DFT results

[DFT (PBEsol)] TiV₂SiC₄ in P3m1, +1.5% [0001] uniaxial strain: density of states N(E) averaged over approximately E_F ± 0.2 eV = 0.537 states/eV per atom, energy relative to the unstrained structure = 1.867 meV per atom, applied uniaxial stress (σ > 0 for tension) = 3.503 GPa
[HSE06 hybrid DFT] 211 MAX phase vanadium aluminum carbide, -1% [112̄0] uniaxial strain: density of states N(E) averaged over approximately E_F ± 0.2 eV = 0.416 states/eV per atom, energy relative to the unstrained structure = 1.134 meV per atom, applied uniaxial stress (σ > 0 for tension) = -3.148 GPa
[mBEEF] Zr3Cu2 in I4/mmm: density of states N(E) averaged over approximately E_F ± 0.2 eV = 0.754 states/eV per atom
[DFT (PBEsol)] SnZn₂Hf₂ in Cmmm: density of states N(E) averaged over approximately E_F ± 0.2 eV = 0.444 states/eV per atom, G_VRH = 66.64 GPa, aggregate Young's modulus Y (VRH) = 168.9 GPa, Drude plasma energy ħω_p averaged over directions = 3.655 eV, directionally averaged resistivity–mean free path product = 17.44 10⁻¹⁶ Ω m², Poisson's ratio (Voigt–Reuss–Hill average) = 0.267
[DFT (PBEsol)] NbZrF₆ in Fm3̄m, lattice fixed to that of TiNbF₆ (remark: doubtful: a missing or small moment may come from starting with too little spin, or none): density of states N(E) averaged over approximately E_F ± 0.2 eV = 0.875 states/eV per atom
[MGGAC] WC-type tantalum carbide, [112̄0]–[11̄00] shear strain: +1.12%: density of states N(E) averaged over approximately E_F ± 0.2 eV = 0.793 states/eV per atom, avg. Fermi velocity v_F = 3.722 10⁵ m/s
[DFT-LDA] InSc₂Te in R3m, lattice fixed to that of Sc₂InSe: density of states N(E) averaged over approximately E_F ± 0.2 eV = 0.721 states/eV per atom
[r2SCAN meta-GGA] SnAuSb in Pmn2₁: density of states N(E) averaged over approximately E_F ± 0.2 eV = 0.366 states/eV per atom, Drude plasma energy ħω_p averaged over directions = 4.692 eV, directionally averaged resistivity–mean free path product = 17.42 10⁻¹⁶ Ω m²
[DFT (PBEsol)] Pd₃Ba₂P in Pmm2: density of states N(E) averaged over approximately E_F ± 0.2 eV = 0.516 states/eV per atom, G_VRH = 21.01 GPa, aggregate Young's modulus Y (VRH) = 57.01 GPa, Drude plasma energy ħω_p averaged over directions = 3.166 eV, directionally averaged resistivity–mean free path product = 23.65 10⁻¹⁶ Ω m², Poisson's ratio (Voigt–Reuss–Hill average) = 0.356
[r2SCAN meta-GGA] Ca3AlN in Pm-3m: density of states N(E) averaged over approximately E_F ± 0.2 eV = 0.635 states/eV per atom, Drude plasma energy ħω_p averaged over directions = 3.733 eV, directionally averaged resistivity–mean free path product = 16.44 10⁻¹⁶ Ω m²
[DFT (PBEsol)] GaCuNiLa in R3m, -3% [11̄00] uniaxial strain: density of states N(E) averaged over approximately E_F ± 0.2 eV = 0.721 states/eV per atom, avg. Fermi velocity v_F = 3.934 10⁵ m/s, energy relative to the unstrained structure = 6.570 meV per atom, applied uniaxial stress (σ > 0 for tension) = -3.901 GPa
[r2SCAN meta-GGA] MgPd5 in Cmmm, -1.2% biaxial strain in the (001) plane: density of states N(E) averaged over approximately E_F ± 0.2 eV = 0.944 states/eV per atom, energy relative to the unstrained structure = 2.013 meV per atom, average in-plane stress (tensile positive) = -1.969 GPa
[r2SCAN meta-GGA] ZrSSe in P3̄m1, lattice fixed to that of PtSSe: density of states N(E) averaged over approximately E_F ± 0.2 eV = 0.125 states/eV per atom
[vdW-DF-cx] Hf2Al in P63/mmc: density of states N(E) averaged over approximately E_F ± 0.2 eV = 0.831 states/eV per atom
[revTPSS] AlFe₂Zr₂ in Immm, -3% [100] uniaxial strain: density of states N(E) averaged over approximately E_F ± 0.2 eV = 0.757 states/eV per atom
[DFT (PBEsol)] InV₄SiC₂ in P6̄m2, lattice fixed to that of V₄InGaC₂: density of states N(E) averaged over approximately E_F ± 0.2 eV = 0.610 states/eV per atom
[DFT-LDA] TiIrRhIn in I-4m2, +1% biaxial strain in the (001) plane, other dimensions held: density of states N(E) averaged over approximately E_F ± 0.2 eV = 0.306 states/eV per atom, avg. Fermi velocity v_F = 6.136 10⁵ m/s, energy relative to the unstrained structure = 4.234 meV per atom, average in-plane stress (tensile positive) = 4.698 GPa
[r2SCAN-L] ZnRu₂Nb in Fm3̄m, at a pressure of 10 GPa: density of states N(E) averaged over approximately E_F ± 0.2 eV = 0.839 states/eV per atom, avg. Fermi velocity v_F = 3.575 10⁵ m/s
[rVV10] MoReS₃Te in P3m1, at a pressure of 3 GPa: density of states N(E) averaged over approximately E_F ± 0.2 eV = 0.380 states/eV per atom
[HISS+SOC] Ru₂Sc₃Mg in P4/mmm: density of states N(E) averaged over approximately E_F ± 0.2 eV = 0.583 states/eV per atom
[DFT-LDA] molybdenum diboride in I4₁/amd: density of states N(E) averaged over approximately E_F ± 0.2 eV = 0.433 states/eV per atom
[WC] SnMgAg in I4mm (remark: doubtful): density of states N(E) averaged over approximately E_F ± 0.2 eV = 0.366 states/eV per atom, avg. Fermi velocity v_F = 10.36 10⁵ m/s
[WC] L12 zirconium trialuminide: density of states N(E) averaged over approximately E_F ± 0.2 eV = 0.462 states/eV per atom, avg. Fermi velocity v_F = 7.093 10⁵ m/s
[HSE06 hybrid DFT] WC-type tungsten mononitride, [11̄00]–[112̄0] shear strain: +3.6%: density of states N(E) averaged over approximately E_F ± 0.2 eV = 0.430 states/eV per atom, avg. Fermi velocity v_F = 8.361 10⁵ m/s, energy relative to the unstrained structure = 10.80 meV per atom, shearing stress = 9.693 GPa